First-principles data

Q: What does B3PW91 give for MnPd2O6 [P-31m]?
A: The maximum local spin moment is 2.957 Bohr magnetons.

Task: estimate the hybrid DFT (HSE06) result for the (100) surface of Cd4FeOSe4 [I-4] (18.1 Å film).
Answer: maximum local spin moment 3.549 Bohr magnetons

Q: What does mBEEF give for wurtz-kesterite Ag₂FeSiS₄?
A: The maximum local spin moment is 3.409 Bohr magnetons.

Task: estimate the r²SCAN+rVV10 result for a vanadium-on-Ti substitution (site 3 of 3) in PbTi₃O₇ [P2₁/m] (1-in-12 replacement) (remark: doubtful: differences from other cells or methods may come from unequal k-meshes, smearings or other settings).
Answer: maximum local spin moment 0.759 Bohr magnetons

Q: What does DFT (r2SCAN) give for EuHgPb(101̄0) surface [P6₃mc] (4.3 Å thin film)?
A: The maximum local spin moment is 6.628 Bohr magnetons.

Task: estimate the MS0 result for ZnCuMo₂O₈ [P1̄].
Answer: maximum local spin moment 0.692 Bohr magnetons

Q: What does mBEEF give for an O-on-N substitution (next to 1 C) in MnC₄N₆ [P4₂/mnm] (1-in-24 replacement) (remark: not the ground state)?
A: The maximum local spin moment is 4.567 Bohr magnetons.

Task: estimate the BEEF-vdW result for σ-Ni₂P₂O₇ (remark: not the ground state).
Answer: maximum local spin moment 1.650 Bohr magnetons